DFT results

compound  symmetry  system  theory  remark  result
Au₂In  -  thin (101)-oriented layer, approximately 9 Å thick  optB88-vdW  -  work function 4.86 eV
Li₆Be₃SiGe₂  Imm2, no. 44  -  r²SCAN  doubtful  electron effective mass 0.41 m_e
WPtNi  I4mm  (110) surface, 3.8 Å film  r²SCAN  -  density of states within about 0.2 eV of the Fermi level 0.991 states/eV per atom
Lu₂MoWN₆  R3, no. 146  -  PBEsol+DMFT  -  largest lasting moment of a d shell in the paramagnet 0.000 μB; largest instantaneous moment of a d shell 1.642 μB